First-principles data

[DFT-r2SCAN] Cd1 Hg1 Mg1 O4 Zn1 (space group Cm, #8): average distance from Cd to its 4 nearest neighbors = 2.198 Å, average distance from Hg to its 4 nearest neighbors = 2.262 Å
[DFT-r2SCAN] Cd2 S2 Se3 Te1 Zn4 (space group C2, #5): average distance from Cd to its 4 nearest neighbors = 2.591 Å
[DFT-r2SCAN] Cd4 S1 Se3 (space group Pm, #6): average distance from Cd to its 4 nearest neighbors = 2.629 Å
[DFT-HSE06] Cd2 Hg1 Te4 Zn1 (space group Pmm2, #25): average distance from Cd to its 4 nearest neighbors = 2.832 Å
[DFT-r2SCAN] CdHg2ZnTe4 (space group Pm): average distance from Cd to its 4 nearest neighbors = 2.817 Å, average distance from Hg to its 4 nearest neighbors = 2.844 Å
[DFT-r2SCAN] Cd2Hg2SSe3 (space group Pm): average distance from Cd to its 4 nearest neighbors = 2.627 Å, average distance from Hg to its 4 nearest neighbors = 2.653 Å
[DFT-r2SCAN] Sr2ZnCdC4N8 (space group Amm2): average distance from Cd to its 4 nearest neighbors = 2.178 Å
[DFT-HSE06] Cd1 Mg2 Se4 Zn1 (space group Cm, #8): average distance from Cd to its 4 nearest neighbors = 2.636 Å, average distance from Mg to its 4 nearest neighbors = 2.575 Å
[DFT-r2SCAN] Cd3 Mg2 O6 Zn1 (space group P1, #1): average distance from Cd to its 4 nearest neighbors = 2.192 Å
[DFT-r2SCAN] At4 Cd1 Zn1 (space group P2221, #17), 2/2 superlattice: average distance from Cd to its 4 nearest neighbors = 2.902 Å
[DFT-HSE06] Cd2 Hg1 Mg1 Te4 (space group Cm, #8): average distance from Cd to its 4 nearest neighbors = 2.840 Å
[DFT-r2SCAN] Cd2 Hg3 S1 Te4 (space group Cm, #8): average distance from Cd to its 4 nearest neighbors = 2.796 Å